Relaxed structures from a DFT study of interstitial Be at the threading mixed (a+c) dislocation in AlN (P63mc)

They can include metastable forms and reference structures, such as a clean host or a free molecule. Learned potentials proposed many of the starting structures, and made any amorphous part.

The defect in the dipole's cell (Al336BeN336), relaxed in r2SCAN:
673
Lattice="18.421 -18.8895 1.8583 18.7425 18.8895 -2.6399 0 0 9.9566" pbc="T T T"
N 13.518 11.861 -1.675
N 22.908 11.658 -1.533
Al 27.479 7.248 -1.413
N 19.847 11.702 -1.399
N 16.705 11.781 -1.418
Al 25.939 9.862 -1.268
N 21.591 14.378 -1.255
N 18.525 14.423 -1.2
N 15.335 14.615 -1.219
Al 26.065 4.574 -1.058
Al 24.434 7.21 -1.083
Al 13.495 9.992 -1.142
Al 15.108 7.229 -0.994
Al 22.88 9.875 -0.992
Al 24.471 12.527 -1.009
Al 23.027 4.527 -0.854
Al 18.257 7.228 -0.879
Al 21.366 7.208 -0.91
Al 16.653 9.949 -0.918
Al 19.793 9.901 -0.875
Al 15.142 12.757 -0.858
N 20.425 17.105 -0.94
N 17.364 17.171 -0.899
Al 27.922 1.99 -0.771
Al 16.828 4.53 -0.802
Al 19.95 4.528 -0.777
Al 18.319 12.611 -0.751
Al 21.422 12.574 -0.8
Al 24.827 1.866 -0.699
Al 34.483 0.952 -0.602
Al 31.373 1.156 -0.625
Al 18.666 1.83 -0.593
Al 21.749 1.828 -0.625
Al 17.034 15.348 -0.53
Al 20.114 15.29 -0.538
N 31.936 4.73 -0.308
Al 18.945 18.014 -0.225
Al 9.444 0.465 -0.072
Al 33.418 3.674 -0.076
N 7.097 4.423 -0.013
Al 6.56 0.787 0.063
Al 3.503 0.871 0.081
Al 13.174 -3.676 0.229
N 28.952 4.707 0.301
N 8.836 7.112 0.297
Al 5.433 3.544 0.394
Al 30.287 -6.078 0.536
N 10.379 4.284 0.48
N 27.428 7.272 0.469
N 10.41 9.94 0.452
N 8.729 -4.664 0.638
Al 8.624 3.446 0.603
Al 30.557 4.048 0.631
N 25.899 9.89 0.617
Al 11.769 -6.37 0.706
Al 7.196 6.218 0.696
N 11.968 7.134 0.654
N 7.181 -7.273 0.796
N 26.051 4.566 0.824
N 24.415 7.214 0.804
N 13.546 9.945 0.775
Al 29.006 6.45 0.884
N 15.132 7.201 0.919
N 22.859 9.89 0.9
N 24.425 12.566 0.878
Al 10.257 -9.017 0.974
Al 10.281 -3.867 1.003
N 13.676 4.425 0.962
N 23.039 4.515 1.039
Al 10.366 6.141 1.04
N 18.273 7.213 1.024
N 21.367 7.204 0.986
Al 27.47 9.025 1.042
N 16.68 9.927 0.989
N 19.792 9.904 1.024
N 32.743 -1.596 1.056
N 28.037 1.969 1.129
N 16.851 4.504 1.106
N 19.97 4.512 1.123
N 21.396 12.599 1.097
N 15.209 12.694 1.054
Al 8.751 -6.411 1.206
N 5.841 -4.573 1.179
N 29.744 -1.23 1.188
N 24.872 1.849 1.2
Al 11.946 8.994 1.194
N 18.324 12.623 1.153
Al 29.994 -3.196 1.316
N 34.518 1.04 1.298
N 31.383 1.265 1.286
N 12.498 1.625 1.324
N 15.599 1.774 1.306
N 18.691 1.81 1.309
N 21.78 1.811 1.275
Al 25.979 6.354 1.303
N 26.596 -0.746 1.42
Al 27.619 3.763 1.365
Al 13.557 6.274 1.42
Al 24.413 8.988 1.375
Al 13.57 11.763 1.389
N 20.099 15.33 1.361
N 17.097 15.378 1.377
N 7.806 -1.964 1.503
N 20.491 -0.898 1.502
N 23.558 -0.883 1.465
Al 12.157 3.455 1.537
Al 22.926 6.311 1.541
Al 15.09 9.026 1.477
N 28.134 -3.337 1.557
Be 32.8 -3.164 1.606
N 4.748 -1.831 1.622
N 11.316 -1.325 1.628
N 14.341 -0.985 1.627
N 17.418 -0.909 1.552
Al 24.606 3.647 1.628
Al 16.715 6.323 1.601
Al 19.838 6.317 1.635
Al 18.232 9.015 1.599
Al 21.34 8.991 1.564
Al 16.729 11.719 1.639
Al 22.927 11.652 1.556
N 22.32 -14.388 1.717
N 19.201 -14.347 1.738
Al 7.399 -3.744 1.737
N 19.206 -3.608 1.729
N 22.271 -3.61 1.689
N 25.326 -3.581 1.715
Al 34.328 -0.785 1.687
Al 15.316 3.595 1.713
Al 21.541 3.618 1.739
Al 19.855 11.682 1.68
N 18.914 18.063 1.673
N 20.914 -6.319 1.848
N 16.156 -3.628 1.849
Al 31.325 -0.6 1.806
N 9.417 0.496 1.791
Al 26.493 1.053 1.847
Al 18.444 3.622 1.767
N 33.366 3.734 1.795
Al 21.597 14.356 1.832
N 16.148 -14.287 1.898
N 20.922 -11.693 1.868
N 24.072 -11.737 1.923
N 19.417 -8.998 1.945
N 22.533 -9.027 1.914
N 17.829 -6.307 1.944
N 24.031 -6.325 1.867
Al 23.366 0.931 1.903
Al 15.544 14.448 1.869
Al 18.561 14.39 1.89
Al 18.843 -17.984 1.979
N 17.828 -11.654 1.971
N 25.682 -9.032 2.03
N 27.19 -6.258 2.028
Al 4.419 -3.639 2
N 6.57 0.826 1.952
Al 14.122 0.845 2.003
N 3.525 0.902 1.979
Al 17.186 0.907 1.978
Al 20.269 0.915 1.952
N 16.34 -8.978 2.121
N 13.148 -3.752 2.095
Al 22.063 -1.793 2.142
Al 25.139 -1.746 2.113
Al 28.124 -1.607 2.081
Al 29.763 1.887 2.079
Al 33.037 1.938 2.057
Al 20.411 17.077 2.141
Al 20.731 -15.299 2.227
N 14.782 -11.595 2.238
N 14.774 -6.339 2.175
Al 18.991 -1.796 2.185
Al 11.176 0.534 2.174
Al 17.359 17.127 2.182
Al 17.662 -15.272 2.313
Al 20.767 -4.508 2.346
Al 23.845 -4.502 2.345
Al 15.932 -1.817 2.27
Al 9.488 -1.47 2.333
Al 6.359 -1.009 2.289
N 5.455 3.579 2.301
Al 22.469 -12.618 2.423
N 13.271 -8.971 2.443
Al 17.717 -4.505 2.435
Al 26.973 -4.415 2.423
Al 12.893 -1.963 2.39
Al 3.268 -0.919 2.36
N 30.39 3.683 2.399
Al 19.368 -12.589 2.453
Al 20.972 -9.908 2.499
Al 24.096 -9.931 2.538
Al 19.388 -7.205 2.505
Al 22.484 -7.219 2.462
Al 25.629 -7.198 2.548
N 30.487 -6.136 2.5
N 8.639 3.45 2.494
Al 16.317 -12.549 2.641
Al 17.893 -9.886 2.61
N 11.719 -6.341 2.585
Al 14.71 -4.549 2.644
N 7.222 6.234 2.606
N 11.735 -11.589 2.665
Al 27.249 -9.929 2.735
Al 16.338 -7.202 2.681
Al 8.198 1.607 2.653
Al 5.12 1.75 2.667
Al 2.04 1.803 2.682
Al 28.84 -7.079 2.843
N 10.155 -3.657 2.773
Al 31.968 4.563 2.805
N 28.964 6.352 2.765
Al 14.846 -9.848 2.874
N 10.209 -8.992 2.855
N 27.43 8.979 2.924
Al 13.323 -12.443 3.037
Al 13.298 -7.206 3.005
Al 7.101 4.386 3.049
N 10.42 6.139 2.963
N 8.697 -6.358 3.085
Al 11.708 -4.552 3.102
N 11.983 8.975 3.113
Al 31.032 -4.302 3.228
N 27.54 3.659 3.244
N 25.936 6.307 3.19
Al 11.793 -9.843 3.261
N 32.64 -3.324 3.268
N 13.586 6.256 3.331
N 24.381 8.966 3.263
N 13.592 11.782 3.31
N 12.141 3.461 3.43
N 22.894 6.283 3.435
Al 8.806 7.101 3.355
N 15.109 9.023 3.389
N 22.912 11.656 3.445
Al 10.269 -7.244 3.451
N 24.555 3.597 3.52
Al 29.083 4.626 3.461
N 16.714 6.308 3.507
N 19.82 6.298 3.535
N 18.235 9.012 3.503
N 21.325 8.983 3.46
Al 10.383 9.924 3.505
N 16.747 11.734 3.549
N 7.303 -3.658 3.602
N 34.321 -0.722 3.579
N 15.297 3.572 3.62
N 21.501 3.585 3.638
Al 10.419 4.312 3.563
Al 27.486 7.237 3.568
N 19.858 11.696 3.579
N 31.334 -0.578 3.676
N 26.432 0.961 3.749
N 18.414 3.595 3.671
Al 11.95 7.143 3.714
Al 25.942 9.858 3.712
N 21.596 14.376 3.727
Al 8.852 -4.621 3.756
N 23.319 0.888 3.805
N 29.578 1.321 3.829
N 18.535 14.416 3.794
N 15.438 14.468 3.759
N 18.869 -17.942 3.88
Al 7.229 -7.252 3.895
N 4.363 -3.591 3.891
N 14.096 0.808 3.898
N 17.152 0.872 3.877
N 20.229 0.88 3.853
N 33.028 2.02 3.948
Al 26.072 4.573 3.926
Al 24.438 7.208 3.896
Al 13.514 9.947 3.851
N 22.039 -1.828 4.043
N 25.139 -1.791 4.016
N 28.244 -1.695 3.983
N 11.158 0.561 4.049
Al 13.653 4.468 4.024
Al 15.115 7.213 3.988
Al 22.884 9.874 3.987
Al 24.474 12.525 3.97
N 20.421 17.101 4.042
N 20.746 -15.268 4.129
N 18.956 -1.832 4.084
Al 32.759 -1.63 4.073
Al 23.033 4.523 4.125
Al 18.263 7.218 4.101
Al 21.37 7.204 4.07
Al 16.672 9.92 4.066
Al 19.799 9.896 4.105
Al 15.191 12.642 4.126
N 17.344 17.15 4.087
N 17.661 -15.231 4.208
N 20.752 -4.532 4.244
N 23.878 -4.523 4.249
N 15.892 -1.86 4.166
N 9.434 -1.37 4.234
N 6.305 -0.954 4.191
Al 27.896 1.999 4.215
Al 16.831 4.524 4.178
Al 19.954 4.524 4.202
Al 18.33 12.599 4.23
Al 21.426 12.572 4.18
N 19.361 -12.567 4.349
N 22.478 -12.594 4.325
Al 5.861 -4.594 4.278
N 17.676 -4.538 4.328
N 12.876 -2.02 4.269
N 3.222 -0.869 4.259
Al 24.839 1.851 4.278
N 20.963 -9.9 4.398
N 24.104 -9.925 4.444
N 19.361 -7.216 4.401
N 22.475 -7.224 4.366
N 27.112 -4.443 4.358
Al 29.599 -0.552 4.404
Al 34.526 0.985 4.394
Al 31.453 1.163 4.392
Al 12.501 1.691 4.395
Al 15.583 1.804 4.381
Al 18.67 1.827 4.385
Al 21.758 1.823 4.352
Al 20.113 15.287 4.448
N 16.284 -12.535 4.529
N 17.864 -9.884 4.503
N 25.638 -7.209 4.46
N 14.647 -4.589 4.527
Al 23.563 -0.876 4.545
Al 26.637 -0.809 4.517
N 8.149 1.671 4.544
Al 17.023 15.325 4.476
Al 17.383 -17.042 4.607
N 16.289 -7.225 4.57
Al 7.755 -2.038 4.603
Al 17.407 -0.887 4.63
Al 20.482 -0.884 4.58
N 2 1.848 4.581
N 5.081 1.797 4.566
N 27.273 -9.944 4.651
Al 4.723 -1.862 4.701
Al 11.29 -1.204 4.724
Al 14.33 -0.944 4.703
N 31.83 4.625 4.666
Al 19.24 -14.376 4.821
Al 22.343 -14.415 4.791
N 14.791 -9.88 4.761
N 28.851 -7.122 4.755
Al 19.206 -3.594 4.808
Al 22.291 -3.598 4.763
Al 25.423 -3.561 4.77
Al 18.931 18.007 4.752
N 13.237 -12.539 4.916
Al 20.938 -11.702 4.946
N 13.237 -7.242 4.889
Al 20.913 -6.307 4.925
Al 24.029 -6.309 4.94
Al 16.16 -3.604 4.936
Al 9.446 0.465 4.906
Al 33.399 3.676 4.905
Al 16.198 -14.335 4.988
Al 24.069 -11.745 4.991
Al 19.428 -8.996 5.026
Al 22.531 -9.02 4.988
Al 17.835 -6.298 5.028
N 11.621 -4.635 4.97
Al 28.702 -3.513 4.979
Al 6.564 0.788 5.041
N 7.096 4.422 4.964
Al 17.858 -11.672 5.056
N 11.742 -9.887 5.142
Al 25.666 -9.026 5.097
Al 27.186 -6.263 5.083
N 30.553 -4.28 5.056
Al 3.512 0.873 5.061
Al 16.361 -8.987 5.212
Al 13.176 -3.678 5.208
Al 14.817 -11.648 5.343
N 10.21 -7.283 5.33
Al 14.794 -6.322 5.271
N 28.99 4.615 5.32
N 8.832 7.105 5.272
Al 5.434 3.544 5.372
N 27.441 7.244 5.444
N 10.4 9.915 5.42
Al 13.31 -8.989 5.539
Al 30.403 -6.153 5.535
N 10.379 4.282 5.458
N 8.731 -4.666 5.616
Al 8.624 3.445 5.581
N 11.966 7.131 5.633
N 25.903 9.881 5.595
Al 11.769 -6.372 5.686
Al 7.193 6.214 5.674
Al 11.79 -11.628 5.767
N 7.183 -7.276 5.775
Al 30.543 3.815 5.762
N 26.061 4.549 5.808
N 24.42 7.208 5.783
N 13.525 9.956 5.766
N 13.676 4.425 5.941
Al 29.016 6.391 5.862
N 15.129 7.206 5.901
N 22.859 9.889 5.879
N 24.422 12.563 5.857
Al 10.26 -9.021 5.955
Al 10.282 -3.867 5.983
N 32.694 -1.598 5.964
N 23.042 4.511 6.017
Al 10.364 6.139 6.019
N 18.272 7.217 6.005
N 21.368 7.204 5.965
Al 27.474 9.005 6.017
N 16.674 9.935 5.973
N 19.788 9.908 6.004
N 15.168 12.672 6.031
Al 32.32 -3.443 6.127
N 27.945 1.923 6.092
N 16.851 4.506 6.085
N 19.97 4.513 6.102
N 18.302 12.622 6.131
N 21.387 12.6 6.076
Al 8.753 -6.412 6.186
N 5.843 -4.575 6.158
N 24.859 1.828 6.177
Al 11.936 8.989 6.179
N 29.574 -0.605 6.285
N 34.501 1.029 6.302
N 31.415 1.351 6.265
N 12.498 1.625 6.303
N 15.599 1.774 6.284
N 18.69 1.81 6.287
N 21.777 1.809 6.253
Al 25.984 6.34 6.283
N 20.046 15.326 6.344
N 23.569 -0.892 6.444
N 26.618 -0.827 6.399
Al 27.616 3.714 6.37
Al 13.555 6.274 6.399
Al 24.414 8.984 6.353
Al 13.515 11.804 6.371
N 16.936 15.357 6.37
N 17.346 -16.989 6.507
N 7.806 -1.965 6.482
N 17.42 -0.91 6.529
N 20.495 -0.899 6.48
Al 12.156 3.455 6.515
Al 22.927 6.309 6.519
Al 15.079 9.039 6.457
Al 21.338 8.993 6.542
Al 22.922 11.654 6.534
N 4.748 -1.832 6.601
N 11.316 -1.326 6.607
N 14.341 -0.986 6.605
Al 24.606 3.634 6.603
Al 16.713 6.327 6.58
Al 19.838 6.318 6.614
Al 18.226 9.022 6.58
Al 16.7 11.74 6.631
N 18.876 18.052 6.647
N 22.321 -14.388 6.695
N 19.2 -14.342 6.717
Al 7.4 -3.745 6.716
N 19.213 -3.609 6.705
N 22.294 -3.612 6.662
N 25.395 -3.587 6.663
Al 34.289 -0.817 6.672
Al 15.316 3.595 6.691
Al 18.443 3.623 6.745
Al 21.541 3.617 6.716
Al 19.842 11.69 6.659
N 20.92 -11.692 6.846
N 20.916 -6.32 6.825
N 24.038 -6.327 6.846
N 16.158 -3.629 6.827
Al 31.338 -0.598 6.78
N 9.417 0.496 6.768
Al 26.45 0.993 6.827
N 33.372 3.768 6.776
Al 21.566 14.359 6.809
Al 15.254 14.475 6.794
N 16.131 -14.288 6.876
N 17.82 -11.656 6.948
N 24.07 -11.739 6.9
N 19.414 -8.999 6.923
N 22.532 -9.026 6.891
N 17.827 -6.31 6.922
N 28.57 -3.507 6.883
N 6.57 0.825 6.931
Al 20.266 0.913 6.929
Al 23.354 0.922 6.882
Al 29.556 1.259 6.882
Al 18.471 14.394 6.859
Al 18.861 -17.976 6.96
N 25.677 -9.04 7.006
N 27.186 -6.305 6.983
Al 4.42 -3.64 6.981
Al 28.22 -1.65 7.043
Al 14.121 0.845 6.981
N 3.524 0.901 6.959
Al 17.185 0.907 6.956
N 16.33 -8.989 7.1
N 13.148 -3.754 7.074
Al 22.066 -1.797 7.117
Al 25.147 -1.767 7.096
Al 33.028 1.98 7.066
Al 20.385 17.076 7.116
Al 20.732 -15.296 7.205
N 14.753 -11.629 7.223
N 14.771 -6.343 7.154
Al 15.932 -1.819 7.248
Al 18.993 -1.798 7.162
Al 11.176 0.533 7.153
Al 17.306 17.116 7.157
Al 17.661 -15.262 7.293
Al 20.777 -4.508 7.32
Al 23.87 -4.502 7.31
Al 26.98 -4.463 7.344
Al 9.487 -1.469 7.311
Al 6.357 -1.01 7.268
Al 3.264 -0.921 7.339
N 5.455 3.577 7.279
Al 19.366 -12.586 7.431
Al 22.467 -12.618 7.4
N 13.263 -8.981 7.421
Al 22.483 -7.217 7.441
N 30.393 -6.168 7.437
Al 17.719 -4.506 7.412
Al 12.893 -1.964 7.369
Al 20.97 -9.907 7.477
Al 24.091 -9.935 7.515
Al 19.388 -7.205 7.483
Al 25.619 -7.21 7.532
N 8.639 3.449 7.472
N 30.422 3.739 7.539
Al 16.309 -12.551 7.623
N 11.721 -11.61 7.641
Al 17.89 -9.888 7.589
N 11.717 -6.345 7.564
Al 14.71 -4.551 7.622
Al 8.198 1.607 7.631
Al 5.119 1.748 7.646
N 7.22 6.23 7.583
Al 27.239 -9.942 7.712
Al 16.335 -7.208 7.659
Al 2.037 1.8 7.66
N 28.951 6.381 7.737
N 10.209 -9.001 7.835
Al 28.781 -7.125 7.812
N 10.152 -3.66 7.754
Al 31.975 4.628 7.793
Al 14.833 -9.867 7.851
N 10.419 6.139 7.941
N 27.425 8.987 7.9
Al 13.282 -12.512 8.008
Al 13.295 -7.213 7.984
Al 30.34 -4.316 7.955
N 32.134 -3.493 8.017
Al 7.1 4.383 8.027
N 8.696 -6.361 8.064
Al 11.707 -4.556 8.082
N 11.97 8.985 8.096
Al 11.789 -9.862 8.242
N 27.527 3.65 8.235
N 25.933 6.309 8.17
N 24.378 8.967 8.241
N 13.584 6.261 8.309
Al 8.804 7.097 8.335
Al 10.267 -7.25 8.429
N 12.141 3.463 8.408
Al 29.058 4.645 8.398
N 22.889 6.286 8.413
N 15.092 9.049 8.365
N 21.32 8.987 8.438
N 24.544 3.602 8.494
Al 10.42 4.313 8.543
N 16.708 6.316 8.485
N 19.814 6.304 8.513
N 18.221 9.028 8.482
Al 10.364 9.925 8.49
N 7.296 -3.66 8.581
N 34.226 -0.796 8.559
N 31.324 -0.621 8.641
N 15.295 3.574 8.598
N 18.41 3.599 8.649
N 21.495 3.588 8.615
Al 8.847 -4.623 8.735
N 26.409 0.981 8.73
Al 11.948 7.15 8.693
N 20.222 0.882 8.831
N 23.308 0.893 8.785
N 29.522 1.201 8.771
N 18.865 -17.948 8.86
Al 7.228 -7.257 8.873
N 4.345 -3.594 8.871
N 28.11 -1.65 8.901
N 14.095 0.809 8.876
N 17.149 0.873 8.855
N 32.991 2.017 8.948
N 22.014 -1.827 9.018
N 25.089 -1.794 9.003
N 11.156 0.563 9.027
Al 13.652 4.471 9.001
N 20.746 -15.271 9.107
N 15.888 -1.858 9.144
N 18.945 -1.831 9.061
Al 32.643 -1.757 9.115
N 17.661 -15.233 9.188
N 20.723 -4.536 9.218
N 23.789 -4.534 9.212
N 26.797 -4.534 9.216
N 12.874 -2.019 9.247
N 9.431 -1.37 9.211
N 6.298 -0.955 9.17
N 3.205 -0.873 9.238
N 19.362 -12.568 9.327
N 22.477 -12.598 9.303
N 22.459 -7.233 9.343
Al 5.85 -4.595 9.256
N 17.667 -4.537 9.304
N 20.96 -9.904 9.376
N 24.095 -9.935 9.422
N 19.355 -7.217 9.379
N 25.604 -7.237 9.444
Al 29.58 -0.661 9.375
Al 12.5 1.693 9.373
Al 15.581 1.806 9.358
N 16.293 -12.525 9.508
N 17.866 -9.882 9.481
N 16.289 -7.22 9.547
N 14.644 -4.588 9.505
Al 23.53 -0.869 9.525
Al 26.572 -0.767 9.482
N 8.146 1.67 9.522
N 5.076 1.796 9.544
Al 17.376 -17.047 9.588
N 27.263 -9.956 9.629
Al 7.75 -2.038 9.581
Al 17.401 -0.885 9.608
Al 20.467 -0.881 9.559
N 1.988 1.843 9.559
N 14.797 -9.863 9.735
N 28.783 -7.147 9.733
N 29.868 -4.316 9.732
Al 22.244 -3.597 9.743
Al 28.174 -3.435 9.654
Al 4.712 -1.862 9.679
Al 11.288 -1.203 9.702
Al 14.328 -0.942 9.681
Al 19.241 -14.378 9.799
Al 22.343 -14.418 9.769
Al 19.191 -3.592 9.787
Al 25.284 -3.574 9.767
N 13.251 -12.494 9.883
Al 20.938 -11.705 9.925
N 13.236 -7.238 9.867
Al 20.904 -6.308 9.903
Al 24.005 -6.314 9.915
N 11.621 -4.634 9.949
Al 16.155 -3.602 9.914
Al 16.208 -14.322 9.969
Al 24.066 -11.751 9.97
Al 17.864 -11.667 10.036
Al 19.429 -8.996 10.005
Al 22.527 -9.025 9.966
Al 17.833 -6.295 10.006
N 11.742 -9.877 10.122
Al 25.655 -9.038 10.076
Al 27.127 -6.258 10.067
Al 16.366 -8.979 10.188
Al 14.794 -6.319 10.248
Al 14.826 -11.627 10.309
N 10.209 -7.279 10.308
Al 13.312 -8.984 10.515
Al 11.788 -11.621 10.737
N 17.321 -17.007 11.483
